Calculated properties

[r2SCAN+rVV10] PdSb2F12 in P-1, No. 2: lattice vibrational free energy at 50 K = 56 meV per atom, lattice vibrational free energy at 100 K = 53 meV per atom, lattice vibrational free energy at 200 K = 40 meV per atom, lattice vibrational free energy at 298 K = 18 meV per atom, lattice vibrational free energy at 600 K = -88 meV per atom, lattice vibrational free energy at 1000 K = -284 meV per atom